At the GGA-PBEsol level, Mn1 Nb2 Se4 (space group C2/m) (non-spin-polarized) shows a lattice constant a of 13.14 Å, a lattice constant b of 3.374 Å, a lattice constant c of 6.205 Å, a density of 7.470 g/cm³ and a mean distance to the nearest neighbour of 2.457 Å.
According to r2SCAN+D3(BJ), Hf2 Pt1 Te6 (space group R$\bar{3}$) has a bulk modulus of 26 GPa.
According to r2SCAN+rVV10, TiSnS2Se2 (space group C2/m) has a density of states within about 0.2 eV of the Fermi level of 0.185 states/eV per atom, a shear modulus (Hill average) of 19.76 GPa, a Young's modulus (Hill average) of 49.80 GPa and a Poisson's ratio (Hill average) of 0.260.
According to HSE, C1 Ga1 Nb1 Ti1 (space group P$\bar{6}$m2) has a bulk modulus of 178 GPa.